β-Si3N4, H interstitial complexed with a Ti dopant on a Si site (H_{i}–Ti_{Si}), charge -2, spin 1/2, about Cs symmetry, nucleus: Si with 4 N at 1.63 to 1.76 Å, 3.02 Å from the atom with the most spin, mean of 2 alike / r2SCAN on HSE06 geometries / net spin on the atom (in its Voronoi cell) 0.009 electrons
sinoite (Si2N2O), Sb dopant on a Si site (Sb_{Si}), charge 0, spin 1/2, about C1 symmetry, nucleus: Si with 1 O at 1.63 Å and 3 N at 1.69 to 1.72 Å, 3.07 Å from the atom with the most spin / DD-PBE0 on HSE06 geometries / net spin on the atom (in its Voronoi cell) 0.005 electrons
diamond cubic Si (space group Fd-3m), substitutional S dopant complexed with a substitutional Al dopant (S_{Si}–Al_{Si}), charge 0, spin 1/2, about Cs symmetry, nucleus: Si with 1 S at 2.30 Å and 3 Si at 2.34 to 2.38 Å, 4.16 Å from the atom with the most spin, mean of 2 alike / hybrid DFT (HSE06) / net spin on the atom (in its Voronoi cell) 0.041 electrons / net s spin on the atom (in its PAW sphere) 0.001 electrons / net p spin on the atom (in its PAW sphere) 0.011 electrons / net d spin on the atom (in its PAW sphere) 0.001 electrons
monoclinic HfO2 (space group P21/c), W on Hf's site, charge +1, spin 1/2, about C1 symmetry, nucleus: W with 7 O at 1.91 to 2.21 Å, part of the defect and with the most spin / DD-PBE0 on HSE06 geometries / net spin on the atom (in its Voronoi cell) 0.758 electrons
low quartz (SiO2), O interstitial complexed with a C dopant on a Si site (O_{i}–C_{Si}), charge +1, spin 1/2, about C1 symmetry, nucleus: Si with 4 O at 1.60 to 1.61 Å, 3.51 Å from the atom with the most spin / r2SCAN on HSE06 geometries / net spin on the atom (in its Voronoi cell) 0.000 electrons
4H-SiC (space group P63mc), H interstitial (H_{i}), 4H polytype, charge 0, spin 1/2, about C3v symmetry, nucleus: Si with 4 C at 1.88 to 1.90 Å, 3.65 Å from the atom with the most spin, mean of 3 alike / r2SCAN on HSE06 geometries (remark: this charge is never the stable one) / net spin on the atom (in its Voronoi cell) 0.005 electrons
zinc-blende SiGe (space group F-43m), F interstitial (F_{i}), an ordered alloy, charge 0, spin 1/2, about Cs symmetry, nucleus: Ge with 4 Si at 2.38 to 2.41 Å, 3.27 Å from the atom with the most spin, mean of 2 alike / PBEsol on HSE06 geometries (remark: this charge is never the stable one) / net spin on the atom (in its Voronoi cell) 0.015 electrons
cubic Y2O3, N dopant on an O site (N_{O}), charge 0, spin 1/2, about C1 symmetry, nucleus: Y with 5 O at 2.22 to 2.33 Å and 1 N at 2.42 Å, 2.42 Å from the atom with the most spin / r2SCAN on HSE06 geometries / net spin on the atom (in its Voronoi cell) 0.035 electrons